Task: estimate the DD-PBE0 on HSE06 geometries result for the Sb–C complex (Sb_Si–C_i) in diamond cubic Si (No. 227) (charge 0, spin 1/2, about Cs symmetry, nucleus: Sb with 4 Si at 2.57 to 2.67 Å, part of the defect, 3.29 Å from the atom with the most spin).
Answer: ¹²¹Sb NQCC -89.4 MHz and integrated spin magnetization in the atom's Voronoi volume 0.039 electrons

Task: estimate the HSE result for a Sb-on-Zn substitution in zincite (ZnO) (charge +2, spin 1/2, about C3v symmetry, nucleus: Sb with 4 O at 1.99 Å, part of the defect and with the most spin) (remark: this charge is never the stable one).
Answer: ¹²¹Sb NQCC -30.8 MHz, EFG asymmetry parameter η 0.00, integrated spin magnetization in the atom's Voronoi volume 0.230 electrons, N_s↑ − N_s↓ in the atom's PAW sphere 0.233 electrons, l = 1 component of the spin population in the atom's PAW sphere -0.038 electrons and N_d↑ − N_d↓ in the atom's PAW sphere -0.002 electrons